| formula | symmetry | functional | result |
|---|---|---|---|
| tetragonal SnSrBaBr6 | P4_2nm | r2SCAN+rVV10 | field gradient Vzz (Ba) 4.24 ×10²¹ V/m²; field gradient's asymmetry (Ba) 0.41; quadrupole coupling size (Ba) 24.2 MHz; highest NQR line (Ba) 12.4 MHz; field gradient Vzz (Sr) -1.74 ×10²¹ V/m²; field gradient's asymmetry (Sr) 0.92 |
| hexagonal Sn2Co3La | P6_3/mmc | r2SCAN | field gradient Vzz (La) -1.46 ×10²¹ V/m²; field gradient's asymmetry (La) 0.00; quadrupole coupling size (La) 7.28 MHz; highest NQR line (La) 1.56 MHz; field gradient Vzz (Sn) -4.93 ×10²¹ V/m²; field gradient's asymmetry (Sn) 0.00 |
| orthorhombic SnIr2La2 | Immm | r2SCAN | field gradient Vzz (La) -12.1 ×10²¹ V/m²; field gradient's asymmetry (La) 0.92; quadrupole coupling size (La) 60.3 MHz; highest NQR line (La) 11.7 MHz; field gradient Vzz (Sn) 6.10 ×10²¹ V/m²; field gradient's asymmetry (Sn) 0.21 |
| tetragonal Ag4HfY | P4/mmm | r2SCAN | field gradient Vzz (Y) 0.95 ×10²¹ V/m²; field gradient's asymmetry (Y) 0.00; field gradient Vzz (Hf) 6.16 ×10²¹ V/m²; field gradient's asymmetry (Hf) 0.00; quadrupole coupling size (Hf) 502 MHz; highest NQR line (Hf) 108 MHz |
| rhombohedral CaSrLi2Cl6 | R3 | r2SCAN+rVV10 | field gradient Vzz (Sr) 3.07 ×10²¹ V/m²; field gradient's asymmetry (Sr) 0.00; quadrupole coupling size (Sr) 22.6 MHz; highest NQR line (Sr) 3.77 MHz; field gradient Vzz (Ca) 0.81 ×10²¹ V/m²; field gradient's asymmetry (Ca) 0.00 |
| orthorhombic BiMgBa2As | Cmc2_1 | r2SCAN+rVV10 | field gradient Vzz (Mg) -1.14 ×10²¹ V/m²; field gradient's asymmetry (Mg) 0.42; quadrupole coupling size (Mg) 5.50 MHz; highest NQR line (Mg) 1.60 MHz; field gradient Vzz (Bi) -37.6 ×10²¹ V/m²; field gradient's asymmetry (Bi) 0.56 |
| tetragonal LiKF2 | P4/nmm | r2SCAN | field gradient Vzz (K) 1.33 ×10²¹ V/m²; field gradient's asymmetry (K) 0.00; quadrupole coupling size (K) 1.94 MHz; highest NQR line (K) 0.970 MHz; field gradient Vzz (Li) 0.054 ×10²¹ V/m²; field gradient's asymmetry (Li) 0.00 |
| tetragonal In2Ca5Ge | I4/mcm | r2SCAN | field gradient Vzz (In) -5.47 ×10²¹ V/m²; field gradient's asymmetry (In) 0.57; quadrupole coupling size (In) 102 MHz; highest NQR line (In) 16.6 MHz |
| hexagonal Ni6MgSi6 | P6/mmm | r2SCAN | field gradient Vzz (Mg) -0.34 ×10²¹ V/m²; field gradient's asymmetry (Mg) 0.00; quadrupole coupling size (Mg) 1.62 MHz; highest NQR line (Mg) 0.486 MHz; field gradient Vzz (Ni) -4.51 ×10²¹ V/m²; field gradient's asymmetry (Ni) 0.21 |
| tetragonal InZr2ScN | P4/mmm | r2SCAN | field gradient Vzz (Sc) -6.34 ×10²¹ V/m²; field gradient's asymmetry (Sc) 0.00; quadrupole coupling size (Sc) 33.7 MHz; highest NQR line (Sc) 7.23 MHz; field gradient Vzz (Zr) -16.4 ×10²¹ V/m²; field gradient's asymmetry (Zr) 0.40 |
| LaIr2Si2 | I4/mmm | r2SCAN | field gradient Vzz (La) -7.16 ×10²¹ V/m²; field gradient's asymmetry (La) 0.00; quadrupole coupling size (La) 35.7 MHz; highest NQR line (La) 7.64 MHz; field gradient Vzz (Si) 1.78 ×10²¹ V/m²; field gradient's asymmetry (Si) 0.00 |
| monoclinic PaNi2CaO6 | P2_1 | r2SCAN+U | field gradient Vzz (Ca) -3.83 ×10²¹ V/m²; field gradient's asymmetry (Ca) 0.87; quadrupole coupling size (Ca) 3.78 MHz; highest NQR line (Ca) 0.744 MHz |
| rhombohedral Mo15Cs2S19 | R-3c | r2SCAN | field gradient Vzz (Cs) -1.80 ×10²¹ V/m²; field gradient's asymmetry (Cs) 0.02; quadrupole coupling size (Cs) 0.149 MHz; highest NQR line (Cs) 0.032 MHz |
| orthorhombic InBiSe3 | Cmc2_1 | r2SCAN+rVV10 | field gradient Vzz (Bi) 2.23 ×10²¹ V/m²; field gradient's asymmetry (Bi) 0.82; quadrupole coupling size (Bi) 22.7 MHz; highest NQR line (Bi) 3.57 MHz; field gradient Vzz (In) 8.21 ×10²¹ V/m²; field gradient's asymmetry (In) 0.30 |
| rhombohedral CuPd2W | R3m | r2SCAN | field gradient Vzz (W) 7.58 ×10²¹ V/m²; field gradient's asymmetry (W) 0.00; field gradient Vzz (Cu) -0.09 ×10²¹ V/m²; field gradient's asymmetry (Cu) 0.00; quadrupole coupling size (Cu) 0.488 MHz; highest NQR line (Cu) 0.244 MHz |
| beta-ytterbium disilicate | - | r2SCAN | field gradient Vzz (Si) 2.02 ×10²¹ V/m²; field gradient's asymmetry (Si) 0.28 |